Formula; Symmetry; Method; Permittivity at 633 nm (ε1); Permittivity at 633 nm (ε2)
C14 LaOs2; -; r2SCAN; -4.9; 34
cubic Hf4Pd7Ga6; Im-3m, #229; r2SCAN; -0.07; 14